First-principles data

At the transition-state theory on ωB97M-V//r2SCAN+rVV10 level, isopropoxodimethylaluminium adsorbed on a full inhibitor layer of bis(dimethylamino)dimethylsilane (bound by SiMe2(NMe2)2 + H* → SiC4H12N* + C2H7N; 2.1 per nm²), less one molecule per cell, on a-SiO₂ with a surface OH coverage of 4.1 per nm² (1.45 nm² cell) (remark: not checked against measurements; one patch of a glass that a learned potential made; the reference layer relaxed to a lower form; the slab has a lower form; with estimated vibrations) shows an Ea(molecular desorption, 250 °C) in the Arrhenius rate law of 1.52 eV, a base-10 logarithm of the rate constant for desorption of the intact molecule in s⁻¹ at 150 °C of 1.0, a base-10 logarithm of the rate constant for desorption of the intact molecule in s⁻¹ at 250 °C of 4.5 and a base-10 logarithm of the rate constant for desorption of the intact molecule in s⁻¹ at 350 °C of 6.8.
At the transition-state theory on rev-vdW-DF2//r2SCAN+rVV10 level, trimethylindium adsorbed on pristine TiN(100) (1.16 nm² cell) (remark: not checked against measurements) shows an Ea(molecular desorption, 250 °C) in the Arrhenius rate law of 1.04 eV, a base-10 logarithm of the rate constant for desorption of the intact molecule in s⁻¹ at 150 °C of 5.8, a base-10 logarithm of the rate constant for desorption of the intact molecule in s⁻¹ at 250 °C of 8.2, a base-10 logarithm of the rate constant for desorption of the intact molecule in s⁻¹ at 350 °C of 9.8 and a base-10 logarithm of the rate constant for desorption of the intact molecule in s⁻¹ at 450 °C of 10.9.
According to transition-state theory on rev-vdW-DF2//r2SCAN+rVV10, tetrakis(dimethylamido)hafnium adsorbed on a full inhibitor layer of benzenethiol (bound by PhSH → C6H5* + S* + ½ H2; 1.9 per nm²), less one molecule per cell, on clean ruthenium (0001) surface (1.57 nm² cell) (remark: not checked against measurements; with estimated vibrations) has an Ea(molecular desorption, 250 °C) in the Arrhenius rate law of 1.41 eV, a base-10 logarithm of the rate constant for desorption of the intact molecule in s⁻¹ at 150 °C of 6.7, a base-10 logarithm of the rate constant for desorption of the intact molecule in s⁻¹ at 250 °C of 10.0 and a base-10 logarithm of the rate constant for desorption of the intact molecule in s⁻¹ at 350 °C of 12.1.
According to transition-state theory on rev-vdW-DF2//r2SCAN+rVV10, MoCl5 adsorbed on a full inhibitor layer of acetylacetone (enol) (bound by Hacac + OH* → C5H7O2* + H2O; 2.0 per nm²), less one molecule per cell, on amorphous TiO2 with 4.1 OH per nm² (1.46 nm² cell) (remark: not checked against measurements; one patch of a glass that a learned potential made; with estimated vibrations) has an Ea(molecular desorption, 400 °C) in the Arrhenius rate law of 0.97 eV, a base-10 logarithm of the rate constant for desorption of the intact molecule in s⁻¹ at 250 °C of 7.9, a base-10 logarithm of the rate constant for desorption of the intact molecule in s⁻¹ at 400 °C of 10.0 and a base-10 logarithm of the rate constant for desorption of the intact molecule in s⁻¹ at 550 °C of 11.3.